DFT results

| crystal | space group | method | remark | energy relative to the composition-weighted average of Na2LaBiTe4 and Na2LaBiS4 in their P2/m forms [meV/atom] |
|---|---|---|---|---|
| BiLaNa2S2Te2 | P2/m, no. 10 | DFT-HSE06 | doubtful: it includes the strain energy of another functional's geometry | 27.66 |